First-principles data

Calculations on cubic Ti4H3 (P-43m, cubic) with r2SCAN yield a magnetic moment of 0.00 μB/atom.

Calculations on cubic MnPt6Cu (Fm-3m, cubic) with r2SCAN yield a magnetic moment of 0.00 μB/atom.

With r2SCAN+rVV10, we obtain for RbMo3O9 (C2/m) a volume per atom of 13.8 Å^3/atom.

With r2SCAN+U, we obtain for tetragonal CsCo2O4 (I-4, tetragonal) a volume per atom of 19.3 Å^3/atom.